Computed values

Crystal & System & Method & Remark & Relative potential energy (reference: substrate at rest, projectile far from the surface) [eV] \\
\hline
m-HfO2(-111) fluorinated to 18.3 F atoms/nm² & one impact of a neutral 25 eV Ar atom, incident along the normal, on a line that passes 1.88 Å from F 1.8 Å above the top and 1.18 Å from F 1.2 Å above the top, slab at 0 K, at the moment of the greatest force on the projectile & PBEsol on r2SCAN geometries & not checked against measurements; one trajectory, not a mean & 7.10 \\
H/Si(111) at 1 ML on top Si sites with 7.8 H atoms per nm² swapped for Cl & one impact of a neutral 25 eV Ar atom, incident along the normal, on a line that passes 1.72 Å from Cl 2.1 Å above the top and 1.72 Å from Si at the top, slab at 0 K, at the moment of the greatest force on the projectile & RPBE on r2SCAN geometries & not checked against measurements; one trajectory, not a mean & 5.87 \\
amorphous SiO2 with 4.1 nm⁻² Si-CH3 & one impact of a neutral 25 eV H atom, incident along the normal, on a line that passes 0.98 Å from H 1.2 Å above the top and 1.54 Å from H 1.4 Å above the top, slab at 0 K, at the moment of the greatest force on the projectile & r2SCAN+rVV10 on r2SCAN geometries & not checked against measurements; one trajectory, not a mean; a learned potential made the glass & 10.64 \\